HSE06 run on CaCu2O4 (space group I4_1/a), substitutional chlorine impurity at the oxygen site (ClO) (remark: further charges may be stable) finished: E(1+/0) - E_VBM = 1.50 eV, E_CBM - E(1+/0) = 0.77 eV
PBE0 run on alpha-Al2O3 (space group R-3c), Hf on Al's site next to La on Al's site (remark: some electrons of Hf_Al–La_Al(-2) may be the host's own; the host may rearrange around Hf_Al–La_Al(-2)) finished: E(1-/2-) - E_VBM = 8.20 eV